First-principles data

Compound, Space group, System, Method, Theoretical band gap once filled with H [eV]
Ca2Ni3Cu, R-3m, element: H, r2SCAN, 0.00
Heusler Cu2TiIn, -, element: H, r2SCAN, 0.00
B2 LuAg, -, element: H, r2SCAN, 0.12
LuCuIn, P-62m, element: H, r2SCAN, 0.00